{"compound": "La2RuAgC", "space_group": "P4/mmm, No. 123", "method": "SevenNet-0 (machine-learned potential)", "E_form [eV atom⁻¹]": -0.26}
{"compound": "GePbCSn", "space_group": "P-4m2", "method": "r²SCAN", "density of states within about 0.2 eV of the Fermi energy [states/eV per atom]": 0.179}
{"compound": "RuAl3", "space_group": "Cmcm, No. 63", "method": "HSE", "mean atomic volume [Å3/atom]": 15.0}
{"compound": "Co4NbV3", "space_group": "I4/mmm", "method": "GGA-PBEsol", "vL (polycrystal) [km/s]": 6.351, "polycrystalline shear wave velocity [km/s]": 2.989, "ΘD (elastic) [K]": 439.1}
{"compound": "Ti2Ni3Al", "space_group": "P4/mmm, No. 123", "system": "on the lattice of Ti2Ru3Al", "method": "MS-PBEl", "calculated band gap [eV]": 0.00}
{"compound": "CaAlF6", "space_group": "Fm-3m, No. 225", "method": "HSE", "E_form [eV atom⁻¹]": -3.15}
{"compound": "AlBAs2", "space_group": "R3m", "method": "GGA-PBEsol", "calculated minimum direct energy gap [eV]": 0.533}
{"compound": "ordered Ga0.5Al0.5N", "space_group": "P3m1, No. 156", "system": "+1.2% biaxial strain in the (10-10) plane", "method": "SevenNet-l3i5+D3(BJ) (machine-learned potential)", "mean atomic volume [Å3/atom]": 11.1}
{"compound": "MgSbO2F", "space_group": "P2_1/m, No. 11", "method": "rVV10", "remark": "without LO-TO splitting", "highest phonon wavenumber at q = 0 (without LO–TO splitting) [cm-1]": 638}
{"compound": "K4Ca4BiAs3", "space_group": "I4mm, No. 107", "method": "AM05", "electron effective mass m* [m₀]": 0.21}
{"compound": "Sc2RhZn", "space_group": "P4/mmm, No. 123", "method": "GGA-PBEsol", "E_form [eV atom⁻¹]": -0.68}
{"compound": "CuAgCdSnS4", "space_group": "I-4, No. 82", "method": "GAM", "ΘD (elastic) [K]": 240.3}